{"compound": "the reaction Rh(acac)(CO)* → Rh(acac)* + CO* on Al/Rh-terminated RhAl(110)", "system": "acac: acetylacetonate", "method": "rev-vdW-DF2", "remark": "an earlier saddle may be higher", "Rh-O distance in the transition state (breaking bond) [Å]": 2.48, "magnitude of the transition state's imaginary frequency (rigid slab) [cm-1]": 101, "net Bader charge on the adsorbate in the transition state [e]": -2.24, "zero-point correction to the forward barrier [eV]": -0.03}
{"compound": "the reaction Rh(acac)3* + H* → Rh(acac)2* + Hacac* on Rh(211)", "system": "Hacac: acetylacetone (enol), acac: acetylacetonate", "method": "rev-vdW-DF2", "remark": "the saddle is only one stage's, and another may be higher; DFT didn't follow the whole path", "Rh-O distance in the transition state (breaking bond) [Å]": 2.15, "O-H distance in the transition state (forming bond) [Å]": 2.71, "magnitude of the transition state's imaginary frequency (rigid slab) [cm-1]": 1143, "net Bader charge on the adsorbate in the transition state [e]": -0.63, "zero-point correction to the forward barrier [eV]": -0.16}